Calculated properties

A Cd vacancy (V_{Cd}) in HgCd3Te4 [P-43m] (in the growth that favours it most) was studied in r2SCAN+rVV10 with HSE06 band edges (remark: further charges may be stable), where its defect formation enthalpy with the Fermi energy at midgap equals 1.13 eV.
An O vacancy (V_{O}) in tetragonal germanium dioxide (in the growth that favours it most) was studied in r2SCAN with HSE06 band edges (remark: further charges may be stable), where its defect formation enthalpy with the Fermi energy at midgap equals 1.09 eV.
Interstitial H in FeAsS [P21/c] (in the growth that favours it most) was studied in r2SCAN with HSE06 band edges, where its defect formation enthalpy with the Fermi energy at midgap equals 1.48 eV.
Al on Mg's site in Sr2MgSb2 [Cmc21] (in the growth that favours it most) was studied in r2SCAN+rVV10 with HSE06 band edges, where its defect formation enthalpy with the Fermi energy at midgap equals 0.25 eV.
Within r2SCAN with HSE06 band edges, As vacancy in NaW2O5(AsO4) [P212121] (in the growth that favours it most) (remark: further charges may be stable) is found to have a defect formation enthalpy with the Fermi energy at midgap of 5.65 eV.
Within r2SCAN with HSE06 band edges, a S vacancy (V_{S}) in BiIrS [P2_13] (in the growth that favours it most) (remark: further charges may be stable) is found to have a defect formation enthalpy with the Fermi energy at midgap of 2.29 eV.
Within r2SCAN+rVV10 with HSE06 band edges, O on S's site in Pd3P2S8 [P-3m1] (site 2d at 1/3 2/3 0.6, in the growth that favours it most) is found to have a defect formation enthalpy with the Fermi energy at midgap of 0.30 eV.
Within r2SCAN with HSE06 band edges, a Pd vacancy (V_{Pd}) in Na2PdO2 [Immm] (in the growth that favours it most) (remark: further charges may be stable) is found to have a defect formation enthalpy with the Fermi energy at midgap of 1.59 eV.
Zr on Hf's site in HfS2 [P63/mmc] (in the growth that favours it most) was studied in r2SCAN+rVV10 with HSE06 band edges, where its defect formation enthalpy with the Fermi energy at midgap equals 0.27 eV.
Zn-site Al (Al_{Zn}) in 6H-zinc sulfide (site 2b at 1/3 2/3 0.17, in the growth that favours it most) was studied in r2SCAN with HSE06 band edges, where its defect formation enthalpy with the Fermi energy at midgap equals -0.33 eV.
A Si vacancy (V_{Si}) in wurtz-stannite Li2CdSiS4 (in the growth that favours it most) was studied in r2SCAN with HSE06 band edges (remark: further charges may be stable), where its defect formation enthalpy with the Fermi energy at midgap equals 2.25 eV.
A Si antisite on the Zn site (Si_{Zn}) in wurtzite-stannite copper zinc silicon sulfide (in the growth that favours it most) was studied in r2SCAN with HSE06 band edges, where its defect formation enthalpy with the Fermi energy at midgap equals 2.18 eV.